First-principles data

Formula	Case	Theory	Workfunction [eV]
L12 Ni₃Ge	(100) slab, terminated by 2 Ni over NiGe	r2SCAN meta-GGA	4.9